First-principles data

| Compound | System | Functional | Remark | Thermodynamically stable charge state for all Fermi levels in the Si₀.₇₅Ge₀.₂₅ gap [e] |
|---|---|---|---|---|
| Ge on Si's site near the interface of SiO2 on Si0.75Ge0.25(110) strained to Si | 2.0 Å into the amorphous SiO2 from interface 1, at a site bonded to 4 O | TASK | one site in one model; shallow levels aren't counted | 0.00 |